DFT results

PBE+D3 predicts that Cs$_3$Nb$_2$AsSe$_{11}$ in Cc, No. 9 has a calculated energy band gap of 1.13 eV.